First-principles data

When an In atom (bonded to 5 O at 2.07 to 2.17 Å) in a-InGaZnO<sub>4</sub> (cooling rate 3 K/ps) (quenched sample no. 7, free of defects) is calculated with LAK on r2SCAN geometries (remark: such values missed their lab check, which had only other elements; a learned potential made the glass), the quadrupole coupling constant C_Q of ¹¹⁵In is -135 MHz.
When an In atom (bonded to 5 O; 3.94 Å from the defect) at an O vacancy (charge 0; the missing O was bonded to 1 In and 2 Ga; nearest metals In at 1.6 Å, Ga at 1.7 Å, Ga at 2.1 Å, Ga at 3.5 Å and Ga at 3.7 Å) in amorphous In-Ga-Zn oxide (In:Ga:Zn = 1:2:1) is calculated with LAK on r2SCAN geometries (remark: such values missed their lab check, which had only other elements; a learned potential made the glass; the sign means little, as η is near 1), the quadrupole coupling constant C_Q of ¹¹⁵In is 275 MHz.
When an In atom (bonded to 5 O; to 6 O without the defect; 3.92 Å from the defect) at interstitial H (charge -1; as a hydroxyl; nearest metals Zn at 2.4 Å, In at 2.5 Å, In at 2.6 Å, In at 2.9 Å and In at 3.1 Å) in amorphous indium gallium zinc oxide with an atomic ratio of In:Ga:Zn = 5:1:3 is calculated with DFT (r2SCAN) (remark: such values missed their lab check, which had only other elements; a learned potential made the glass; it may ionize in a larger cell; metals trap two of the electrons, and in HSE06 such forms are almost never as stable as charge +1; includes a lasting rearrangement of the glass), the quadrupole coupling constant C_Q of ¹¹⁵In is 169 MHz and the quadrupolar asymmetry is 0.65.
We ran HSE06 on r2SCAN geometries on an In atom (bonded to 6 O; 3.69 Å from the defect) at an O vacancy holding two H (charge +2; as one H on metal and a hydroxyl; the missing O was bonded to 3 In; nearest metals In at 1.8 Å, In at 2.2 Å, In at 2.3 Å, In at 3.7 Å and In at 3.7 Å) in non-crystalline In-Ga oxide of metal composition In:Ga = 3:1 (remark: such values missed their lab check, which had only other elements; a learned potential made the glass) and found that its quadrupole coupling constant C_Q of ¹¹⁵In is -267 MHz.
We ran LAK on r2SCAN geometries on an In atom (bonded to 6 O; 3.99 Å from the defect) at an O vacancy holding two H (charge +2; as one H on metal and a hydroxyl; the missing O was bonded to 2 In and 2 Zn; nearest metals Zn at 2.0 Å, In at 2.1 Å, In at 2.6 Å, Zn at 3.0 Å and Zn at 3.0 Å) in amorphous In-Zn oxide (In:Zn = 1:2) (remark: such values missed their lab check, which had only other elements; a learned potential made the glass) and found that its quadrupole coupling constant C_Q of ¹¹⁵In is -169 MHz.
When an In atom (bonded to 6 O at 2.05 to 2.34 Å) in amorphous In2O3 (defect-free, quenched sample 3) is calculated with LAK on r2SCAN geometries (remark: such values missed their lab check, which had only other elements; a learned potential made the glass), the quadrupole coupling constant C_Q of ¹¹⁵In is 220 MHz.
We ran LAK on r2SCAN geometries on an In atom (bonded to 6 O at 2.16 to 2.30 Å) in amorphous In-Ga-Zn oxide (In:Ga:Zn = 1:3:2) (defect-free, quenched sample 1) (remark: such values missed their lab check, which had only other elements; a learned potential made the glass) and found that its quadrupole coupling constant C_Q of ¹¹⁵In is 120 MHz.
When an In atom (bonded to 5 O; to 6 O without the defect; 2.52 Å from the defect) at an O vacancy (charge 0; the missing O was bonded to 2 In, 1 Ga and 1 Zn; nearest metals In at 1.4 Å, Ga at 1.7 Å, Zn at 2.5 Å, In at 2.5 Å and In at 3.7 Å) in amorphous indium gallium zinc oxide with an atomic ratio of In:Ga:Zn = 3:1:1 is calculated with DFT (r2SCAN) (remark: such values missed their lab check, which had only other elements; a learned potential made the glass), the quadrupole coupling constant C_Q of ¹¹⁵In is -101 MHz and the quadrupolar asymmetry is 0.80.